Calculated properties

bare Mo(110) versus amorphous HfO2 with 6.7 OH per nm², initial uptake of tetrakis(dimethylamido)hafnium after the inhibitor butanal (100 Pa; a full layer wherever it stays), precursor at 10 Pa
functional: transition-state theory on optB88-vdW//r2SCAN+rVV10 (no better than guessing on published processes)
remark: r2SCAN+rVV10 missed its lab check on sticking probabilities; first steps on ideal surfaces, not a film's selectivity; one patch of a glass that a learned potential made; this approach missed its lab check on selectivity; uptake on HfO2 is rough; uptake on Mo(110) may be too high
orders of magnitude by which uptake on Mo(110) is faster than on HfO₂ at 150 °C: -37.5
orders of magnitude by which uptake on Mo(110) is faster than on HfO₂ at 250 °C: -32.3
orders of magnitude by which uptake on Mo(110) is faster than on HfO₂ at 350 °C: -28.7